Simulation summary

* Ga<sub>3</sub>AsSb<sub>2</sub>(100) slab (No. 119), 6.3 Å thick: r2SCAN meta-GGA mean nearest-neighbour distance 2.557 Å, slab thickness between the outermost nuclei 4.864 Å, minimum nearest-neighbour distance 2.449 Å
* thallium pyrovanadate(10-10) slab (No. 164), 15.8 Å thick: GGA-PBE mean nearest-neighbour distance 1.998 Å, slab thickness between the outermost nuclei 13.84 Å, minimum nearest-neighbour distance 1.640 Å